Calculated properties

When Cu grown pseudomorphically on Pd(111) is calculated with r2SCAN+rVV10, the ε = (a_∥ − a_0)/a_0, with a_0 from the film's own fcc (111) is 9.3 %.

We ran r2SCAN+rVV10 on atomic F adsorbed on 4H-SiC(0001), with one H on each top Si atom (1.02 adsorbates per nm²) (remark: not checked against measurements; at best metastable, as a reacted form is lower in r2SCAN+rVV10; a bond of the surface opens) and found that its adsorption energy, negative when adsorption is favourable is -2.12 eV and its E_ad referenced to 0.5 F2 is -1.25 eV.

When the reaction CH2CH* → CH2C* + H* on Cu(111) is calculated with RPBE//rev-vdW-DF2, the reaction barrier measured from the adsorbed reactant is 1.01 eV.

When the reaction H2(g) → H* + H* (dissociative adsorption; H goes to the Al rest atom and H to the Al adatom) at an adatom and the nearest rest atom (bare Al and bare Al) on clean AlN(0001) (2×2) Al-adatom surface (simulation cell of area 1.00 nm²) is calculated with HSE06-D3(BJ)//r2SCAN+rVV10 (remark: not checked against measurements), the adsorption energy prior to reaction (negative values indicate binding) is -0.38 eV and the ΔE_rxn (separated reactants → product) is -1.56 eV.

We ran LAK on r2SCAN geometries on a Ga atom (bonded to 4 O; 2.38 Å from the defect) at interstitial H (charge -1; as a hydroxyl; nearest metals Ga at 2.4 Å, In at 2.4 Å, In at 2.7 Å, Ga at 2.9 Å and In at 2.9 Å) in amorphous In-Ga-Zn oxide (In:Ga:Zn = 5:1:3) (remark: such values missed their lab check; a learned potential made the glass; the structure isn't a minimum in HSE06; metals trap two of the electrons, and in HSE06 such forms are almost never as stable as charge +1; includes a lasting rearrangement of the glass) and found that its quadrupole interaction constant C_Q of the ⁷¹Ga nucleus is 16.8 MHz.

We ran LAK on r2SCAN geometries on a 3C-SiC crystal (F-43m) with 1.5×10²¹ bismuth atoms per cubic centimeter incorporated on 3.12% of its carbon sites (periodically repeated neutral dopants, lattice constants fixed at the undoped r2SCAN values, no SOC) (remark: not checked against measurements; the mass is rough, as the band is strongly mixed) and found that its ratio of doped to pristine band group velocity at the Fermi level, with supercell folding corrected for is 1.05.

We ran r2SCAN+rVV10 on pyrrole adsorbed on bare Si(100), with buckled dimers (p(2×2)) (molecular adsorption, coverage 0.85 nm⁻²) (remark: this method missed its lab check) and found that its adsorption energy, negative when adsorption is favourable is -1.89 eV.

We ran PBE0-D3(BJ)/SMD//B3LYP-D4 on the reaction SiH2F-SiH3 + HF2⁻ (Si-Si cleavage, aqueous, Si cluster model) (associative pathway, 3 additional explicit waters, etchant concentration 1 mol/L) (remark: this method missed its lab check) and found that its overall free-energy barrier ΔG‡ (25 °C, largest climb from the reactants or any earlier minimum) is 70.5 kJ mol⁻¹ and its per-bond log10 TST rate (rate in s⁻¹) for 1 M etchant at T = 25 °C is 0.4.